Calculated properties

trigermanium tetranitride (Ge₃N₄) in P31c, trigonal
functional: HSE06@PBE
calculated minimum direct energy gap: 4.030 eV